When FeMn5Ge2 (Amm2) is calculated with PET-OMat-S (machine-learned potential), the lowest zone-center optical phonon frequency (negative if imaginary) is 71.57 1/cm.

When Zr3CN2 (I4/mmm) is calculated with MACE-MPA-0 (machine-learned potential), the lowest zone-center optical phonon frequency (negative if imaginary) is 145.4 1/cm.

When a free-standing 2D crystal of PbI2 (+1% equibiaxial in-plane strain) is calculated with PBE, the lowest zone-center optical phonon frequency (negative if imaginary) is 50.93 1/cm.

We ran r2SCAN on TiHfN2 (P4/mmm) and found that its lowest zone-center optical phonon frequency (negative if imaginary) is 206.7 1/cm.

When CsGeCl3 (R3m) is calculated with PBEsol, the lowest zone-center optical phonon frequency (negative if imaginary) is 45.39 1/cm.

We ran LAK on K2IBr (P4/mmm) and found that its lowest zone-center optical phonon frequency (negative if imaginary) is 27.69 1/cm.

When trigonal Te (P3121) (at 4.5 GPa) is calculated with PBE+rVV10L, the lowest zone-center optical phonon frequency (negative if imaginary) is 79.38 1/cm.

When ScYN2 (P4/mmm) is calculated with r2SCAN, the lowest zone-center optical phonon frequency (negative if imaginary) is -136.5 1/cm.

When SnSi5 (Imm2) is calculated with PET-OMAD-S (machine-learned potential), the lowest zone-center optical phonon frequency (negative if imaginary) is 81.61 1/cm.

We ran LDA on delta′-Al3Li (+0.75% strain applied along the [111] axis) and found that its lowest zone-center optical phonon frequency (negative if imaginary) is 215.4 1/cm.

When alpha-Zr (P6_3/mmc) is calculated with PET-OMat-S (machine-learned potential), the lowest zone-center optical phonon frequency (negative if imaginary) is 59.01 1/cm.

When Nb2PbBaO6 (Fm-3m) is calculated with MACE-MPA-0 (machine-learned potential), the lowest zone-center optical phonon frequency (negative if imaginary) is 21.27 1/cm.